[HSE] gallium mononitride (GaN), Co interstitial defect (Co(i)), charge +2, spin 3/2, about C3v symmetry, nucleus: N with 4 Ga at 2.00 to 2.09 Å and 1 Co at 2.04 Å, 2.04 Å from the atom with the most spin, mean of 3 alike: isotropic ¹⁴N hyperfine coupling a = 6.44 MHz, axial ¹⁴N hyperfine coupling b (A∥ = a + 2b) = 0.93 MHz, net spin on the atom (in its Voronoi cell) = 0.077 electrons, net s spin on the atom (in its PAW sphere) = 0.007 electrons, net p spin on the atom (in its PAW sphere) = 0.050 electrons
[r2SCAN on HSE06 geometries] β-gallium sesquioxide, N-for-O substitution neighboring a N-for-O substitution (NO–NO), charge -1, spin 1/2, on the O site with 3 Ga at a mean 1.87 Å and the O site with 3 Ga at a mean 1.87 Å, about C2h symmetry, nucleus: N with 3 Ga at 1.85 to 1.90 Å, part of the defect and with the most spin, mean of 2 alike (remark: this charge is never the stable one; in a test radical the isotropic part was over 25% off the all-electron value): isotropic ¹⁴N hyperfine coupling a = 62.1 MHz, axial ¹⁴N hyperfine coupling b (A∥ = a + 2b) = 24.3 MHz
[HSE] β-trisilicon tetranitride [P6_3/m, #176], nitrogen–silicon divacancy (VN–VSi), charge 0, spin 1/2, on the N site with 3 Si at a mean 1.73 Å, about Cs symmetry, nucleus: N with 3 Si at 1.70 to 1.75 Å, 2.7 Å from the atom with the most spin, mean of 2 alike: isotropic ¹⁴N hyperfine coupling a = 6.53 MHz, axial ¹⁴N hyperfine coupling b (A∥ = a + 2b) = 2.64 MHz, quadrupole coupling eQVzz/h of ¹⁴N = -2.24 MHz, field-gradient asymmetry η = 0.02, net spin on the atom (in its Voronoi cell) = 0.045 electrons, net s spin on the atom (in its PAW sphere) = 0.003 electrons
[HSE] sinoite (disilicon dinitride oxide), Sn-for-Si substitution (SnSi), charge -1, spin 1/2, about C1 symmetry, nucleus: N with 2 Si at 1.66 Å and 1 Sn at 2.07 Å, 2.07 Å from the atom with the most spin (remark: this charge is never the stable one): isotropic ¹⁴N hyperfine coupling a = 54.1 MHz, axial ¹⁴N hyperfine coupling b (A∥ = a + 2b) = 7.56 MHz, quadrupole coupling eQVzz/h of ¹⁴N = -1.80 MHz, field-gradient asymmetry η = 0.08, net spin on the atom (in its Voronoi cell) = 0.157 electrons, net s spin on the atom (in its PAW sphere) = 0.019 electrons
[r2SCAN on HSE06 geometries] zinc-blende boron nitride, native N interstitial (N(i)), charge +1, spin 1, about D2d symmetry, nucleus: N with 4 B at 1.52 to 1.58 Å, 2.25 Å from the atom with the most spin, mean of 8 alike (remark: in a test radical the isotropic part was over 25% off the all-electron value): isotropic ¹⁴N hyperfine coupling a = 4.83 MHz, axial ¹⁴N hyperfine coupling b (A∥ = a + 2b) = 1.43 MHz
[PBEsol on HSE06 geometries] wurtzite AlN [P63mc], vacancy of Al next to a vacancy of N, charge +1, spin 1/2, about C1 symmetry, nucleus: N with 4 Al at 1.88 to 1.90 Å, 2.91 Å from the atom with the most spin, the higher in isotropic coupling's size of 2 such: isotropic ¹⁴N hyperfine coupling a = 2.60 MHz, axial ¹⁴N hyperfine coupling b (A∥ = a + 2b) = 1.94 MHz, quadrupole coupling eQVzz/h of ¹⁴N = 0.08 MHz, net spin on the atom (in its Voronoi cell) = 0.036 electrons
[PBEsol on HSE06 geometries] alpha-Al2O3 [R-3c], C on O's site next to N on O's site, charge 0, spin 1/2, about C1 symmetry, nucleus: N with 1 C at 1.54 Å and 3 Al at 1.84 to 1.95 Å, part of the defect, 1.54 Å from the atom with the most spin: isotropic ¹⁴N hyperfine coupling a = -0.35 MHz, axial ¹⁴N hyperfine coupling b (A∥ = a + 2b) = 5.22 MHz, quadrupole coupling eQVzz/h of ¹⁴N = 3.87 MHz, net spin on the atom (in its Voronoi cell) = 0.092 electrons